DFT results

Calculations on ZnZrTe3 (space group C2/m) with r2SCAN+rVV10 yield a density of 5.86 g/cm³, an energy above competing phases of 85 meV/atom and a cohesive energy of 3.80 eV/atom.
Calculations on triclinic Be2Sb2O7 (space group #2) with DFT-r2SCAN yield a density of 5.53 g/cm³, an energy above competing phases of 81 meV/atom and a cohesive energy of 4.86 eV/atom.
Calculations on Ag2S (space group Cmcm) with r2SCAN+rVV10 yield a density of 7.09 g/cm³ and a cohesive energy of 3.25 eV/atom. When Ag2S (P21/c) is measured, the cohesive energy is 3.03 eV per atom (heats of formation). When Ag2S (α, monoclinic, P21/c) is measured, the density is 7.26 g/cm³ (X-ray).
With DFT-r2SCAN, we obtain for CaB2TeO6 (space group P-1) a density of 3.75 g/cm³, an energy above competing phases of 61 meV/atom and a cohesive energy of 5.70 eV/atom.
Calculations on monoclinic AlN3 (space group #5) with DFT-r2SCAN yield a density of 0.43 g/cm³, an energy above competing phases of 1370 meV/atom and a cohesive energy of 3.94 eV/atom.
With r2SCAN+U+rVV10, we obtain for triclinic CrVF7 (space group #2) a density of 3.54 g/cm³ and an energy above competing phases of 8 meV/atom.
Calculations on tetragonal Mo5Si2 (space group #119) with DFT-r2SCAN yield a density of 8.80 g/cm³, an energy above competing phases of 63 meV/atom, a cohesive energy of 5.64 eV/atom and a states at Fermi level of 0.46 per eV per atom.
With r2SCAN+rVV10, we obtain for orthorhombic SrAg3GaSe4 (space group #43) a density of 6.32 g/cm³, an energy above competing phases of 37 meV/atom and a cohesive energy of 3.58 eV/atom.
With r2SCAN0, we obtain for orthorhombic KNdF4 (space group #62) a density of 4.82 g/cm³ and an energy above competing phases of -41 meV/atom.
Calculations on LaCu2Au4 (space group P21/c) with DFT-r2SCAN yield a density of 13.63 g/cm³, an energy above competing phases of 18 meV/atom, a cohesive energy of 4.09 eV/atom and a states at Fermi level of 0.40 per eV per atom.
With DFT-r2SCAN, we obtain for orthorhombic Mg3TcRuIn5 (space group #63) (NM calculation) a density of 6.31 g/cm³, a cohesive energy of 3.10 eV/atom and a states at Fermi level of 0.284 per eV per atom.
Calculations on trigonal HfTi8PbSi2C6 (space group #156) with DFT-r2SCAN yield a density of 6.44 g/cm³, an energy above competing phases of 57 meV/atom, a cohesive energy of 6.50 eV/atom and a states at Fermi level of 0.36 per eV per atom.